Calculated properties

Zr2N [P-3m1], neutral H_i, 27-atom cell | DFT-r2SCAN | max. displacement of host atoms: 0.024 Å
In2S2Se [C2/c], Hg substituting for In, 1 in 12 | r2SCAN+SOC (remark: doubtful: it includes the strain energy of another functional's geometry) | energy of substitution: 2.44 eV
Ti4BiN2S [P-6m2], (11-20) surface, 4.8 Å film | r2SCAN+SOC | mean density of states in a window of roughly ±0.2 eV centred on E_F: 0.657 states/eV per atom
Rh7Sn [Fm-3m], In_Sn, 1 in 4 | DFT-r2SCAN | mean density of states in a window of roughly ±0.4 eV centred on E_F: 1.042 states/eV per atom